Calculated properties

Zr4Co4AlGa (C2/m)
functional: BEEF-vdW
remark: doubtful: it includes the strain energy of another functional's geometry
Zr2Co2Al–Zr2Co2Ga mixing energy (Immm endmembers as reference): -0.429 meV/atom

InAlS2(110) surface (C2/m), 15.2 Å thick
functional: rev-vdW-DF2
electron affinity: 4.71 eV